Calculated properties

r2SCAN+rVV10 gives Ho(10-11) (P63/mmc) deposited on SrZrN2(10-14) (R-3m) (remark: this method failed a lab check: work of separation) a work of separation of 1.90 J/m².

r2SCAN+rVV10 predicts that MoN(11-20) (P63mc) deposited on InGaO3(0001) (P63/mmc) (remark: this method failed a lab check: work of separation) has a work of separation of 2.27 J/m².

r2SCAN+rVV10 gives F-43m GaSb(110) on Cmcm CaPtO3(110) a work of separation of 1.97 J/m², a shortest distance across of 1.85 Å and an interface dipole of -0.79 eV.

r2SCAN+rVV10 gives YSe(100) (Fm-3m) deposited on AlGaAs2(001) (P-4m2) [zincblende (100)] (remark: this method failed a lab check: work of separation) a work of separation of 1.23 J/m².

r2SCAN+rVV10 predicts that Nb3Sn(110) (Pm-3n) deposited on InF3(10-14) (R-3c) (remark: this method failed a lab check: work of separation) has a work of separation of 2.88 J/m².

r2SCAN+rVV10 gives TaN(10-10) (P-6m2) deposited on MoSi2(001) (I4/mmm) a work of separation of 1.88 J/m², a shortest distance across of 1.88 Å and a contact potential of 0.93 eV.

r2SCAN+rVV10 gives I4/mcm Ba3TiS5(001) on P4/nmm BiOF(001) a work of separation of 0.66 J/m², a shortest distance across of 2.52 Å and an interface dipole of -0.21 eV.

r2SCAN+rVV10 gives F-43m BeS(110) on Pnnm OsP2(010) a work of separation of 0.57 J/m², a shortest distance across of 2.06 Å and an interface dipole of -0.55 eV.

r2SCAN+rVV10 gives Na3Sb(10-10) (P63/mmc) deposited on Y2SiO5(11-1) (C2/c) a work of separation of 0.95 J/m², a shortest distance across of 2.20 Å and an interface dipole of 0.27 eV.

r2SCAN+rVV10 gives MoS2(0001) (P63/mmc) deposited on SnO2(101) (P42/mnm) a work of separation of 0.45 J/m², a shortest distance across of 2.88 Å and an interface dipole of -0.57 eV.

r2SCAN+rVV10 predicts that La(110) (Fm-3m) deposited on BaMgF4(010) (Cmc21) (remark: this method failed a lab check: work of separation) has a work of separation of 0.76 J/m².

r2SCAN+rVV10 predicts that TaN(10-10) (P-62m) deposited on Fe3O4(111) (Fd-3m) has a work of separation of 3.79 J/m², a shortest distance across of 1.85 Å and a contact potential of 0.14 eV.

r2SCAN+rVV10 gives Nb2AlC(0001) (P63/mmc) deposited on WO3(001) (P4/nmm) (remark: this method failed a lab check: work of separation) a work of separation of 2.78 J/m².

r2SCAN+rVV10 predicts that LaSe(100) (Fm-3m) deposited on YSi2(001) (I41/amd) has a work of separation of 1.35 J/m², a shortest distance across of 2.86 Å and a contact potential of -2.23 eV.

r2SCAN+rVV10 gives LuIr2(100) (Fd-3m) deposited on Nb(100) (Im-3m) a work of separation of 5.15 J/m², a shortest distance across of 2.56 Å and a contact potential of 1.28 eV.

r2SCAN+rVV10 gives Pd13Te3(100) (Fd-3m) deposited on AlP(100) (F-43m) (remark: this method failed a lab check: work of separation) a work of separation of 2.73 J/m².

r2SCAN+rVV10 gives TiSi2(111) (Fddd) deposited on LaPb3(100) (Pm-3m) a work of separation of 1.71 J/m², a shortest distance across of 2.67 Å and a contact potential of 1.20 eV.

r2SCAN+rVV10 gives NiO(100) (Fm-3m) deposited on SrSnO3(010) (Pnma) a work of separation of 2.28 J/m², a shortest distance across of 2.08 Å and an interface dipole of -0.05 eV.

r2SCAN+rVV10 predicts that LaCu2(0001) (P6/mmm) deposited on Sb2S3(100) (Pnma) (remark: this method failed a lab check: work of separation) has a work of separation of 2.69 J/m².

r2SCAN+rVV10 gives Pnma YScO3(110) on R-3 CaSnO3(0001) a work of separation of 1.65 J/m², a shortest distance across of 2.22 Å and an interface dipole of 1.31 eV.

r2SCAN+rVV10 predicts that NiAl(110) on anti-rutile-type Ti2N(111) has a work of separation of 2.72 J/m², a work of adhesion (at most twice the metal's surface energy) of 2.72 J/m², a contact angle of 69 degrees and a spacing of 2.11 Å.

r2SCAN+rVV10 gives HoHg(110) (Pm-3m) deposited on InSe(0001) (P-6m2) (remark: this method failed a lab check: work of separation) a work of separation of 1.44 J/m².

r2SCAN+rVV10 gives NdCd(100) (Pm-3m) deposited on WO3(001) (P4/nmm) (remark: this method failed a lab check: work of separation) a work of separation of 3.99 J/m².

r2SCAN+rVV10 gives Fe(100) (Im-3m) deposited on Ag2ZnSnS4(001) (I-42m) (remark: this method failed a lab check: work of separation) a work of separation of 2.16 J/m².